Simulation summary

compound & symmetry & system & functional & remark & result \\
\hline
baddeleyite-type hafnium dioxide & - & Hf-site Ca adjacent to O-site N & PBE0 & the host may rearrange around Ca_Hf–N_O(+4); Ca_Hf–N_O(+4) may not be converged & transition level ε(4+/3+) measured from the VBM 1.08 eV \\
Ba$_{3}$SnTeS$_{4}$ & Cmcm & Te-site F & HSE06 & - & transition level ε(+/−) measured from the VBM 1.60 eV; transition level ε(+/−) measured down from the CBM 1.16 eV \\
CaAs$_{2}$O$_{6}$ & P$\bar{3}$1m & O-site N & r2SCAN with HSE06 band edges & - & transition level ε(+/0) measured from the VBM 1.16 eV; transition level ε(+/0) measured down from the CBM 4.55 eV; transition level ε(0/−) measured from the VBM 3.14 eV; transition level ε(0/−) measured down from the CBM 2.57 eV \\
K2LiGaF6 & Fm-3m & Er on Li's site & HSE06 & further charges may be stable; 4f levels left out & transition level ε(2+/0) measured from the VBM 7.42 eV; transition level ε(2+/0) measured down from the CBM 1.61 eV \\
SrSiN$_{2}$ & P2$_{1}$/c & N vacancy defect, site 4e at 0.29 0.09 0.92 & r2SCAN with HSE06 band edges & - & transition level ε(0/−) measured from the VBM 3.20 eV; transition level ε(0/−) measured down from the CBM 0.87 eV \\
CdSiSb$_{2}$ & I$\bar{4}$2d & Sb-site C & r2SCAN+rVV10 with HSE06 band edges & - & transition level ε(0/−) measured from the VBM 0.01 eV; transition level ε(0/−) measured down from the CBM 0.93 eV \\
BaTaF7 & Pa-3 & interstitial F & r2SCAN with HSE06 band edges & - & transition level ε(+/0) measured from the VBM 1.87 eV; transition level ε(+/0) measured down from the CBM 6.19 eV; transition level ε(0/−) measured from the VBM 2.53 eV; transition level ε(0/−) measured down from the CBM 5.53 eV \\
BS2 & P21/c & P on S's site, site 4e at 0.39 0.74 0.78 & DD-RSH-CAM & - & transition level ε(+/0) measured from the VBM 0.91 eV; transition level ε(+/0) measured down from the CBM 3.25 eV; transition level ε(0/−) measured from the VBM 2.64 eV; transition level ε(0/−) measured down from the CBM 1.52 eV \\
A-lanthanum(III) oxide & - & La-site Al adjacent to O-site N & PBE0 & Al_La–N_O(+5) may not be converged & transition level ε(5+/4+) measured from the VBM 1.74 eV \\
Er2HfS5 & Pnma & interstitial H & r2SCAN with HSE06 band edges & 4f levels left out & transition level ε(+/−) measured from the VBM 1.50 eV; transition level ε(+/−) measured down from the CBM 0.58 eV \\
RbTmO$_{2}$ & R$\bar{3}$m & interstitial H atom & HSE06 & 4f levels left out & transition level ε(+/−) measured from the VBM 3.71 eV; transition level ε(+/−) measured down from the CBM 1.45 eV \\
barium disulfide (BaS$_{2}$) & C2/c & S-site F & DD-RSH-CAM & - & transition level ε(+/−) measured from the VBM 1.57 eV; transition level ε(+/−) measured down from the CBM 1.90 eV \\
In$_{7}$AlAs$_{8}$ & F$\bar{4}$3m & As-site O, site 16e at 0.88 0.88 0.88 & HSE06 & - & transition level ε(+/0) measured from the VBM 0.69 eV; transition level ε(+/0) measured down from the CBM 0.00 eV \\
HgZnSe$_{2}$ & I$\bar{4}$2d & Hg vacancy defect & r2SCAN+rVV10 with HSE06 band edges & - & transition level ε(2+/0) measured from the VBM 0.12 eV; transition level ε(2+/0) measured down from the CBM 0.88 eV; transition level ε(0/−) measured from the VBM 0.28 eV; transition level ε(0/−) measured down from the CBM 0.73 eV; transition level ε(−/2−) measured from the VBM 0.33 eV; transition level ε(−/2−) measured down from the CBM 0.67 eV \\
BaAgP$_{3}$O$_{9}$ & P2$_{1}$2$_{1}$2$_{1}$ & O-site N, site 4a at 0.08 0.4 0.77 & HSE06 & further charges may be stable & transition level ε(0/−) measured from the VBM 0.91 eV; transition level ε(0/−) measured down from the CBM 4.21 eV \\
chalcopyrite silver aluminum diselenide & - & Al-site Si & DD-RSH-CAM & further charges may be stable & transition level ε(+/−) measured from the VBM 2.65 eV; transition level ε(+/−) measured down from the CBM 0.27 eV \\